Computed values

When As5Pt8Y7 (P4/mmm) is calculated with r2SCAN, the volume per atom is 20.3 Å^3/atom.